Formula	Symmetry	System	Method	N(E) within ~0.4 eV of EF [states/eV per atom]
tetragonal Ni2AuSn intermetallic	I4/mmm, #139	arsenic dopant on a tin site, sublattice concentration 1/8	SG4	0.595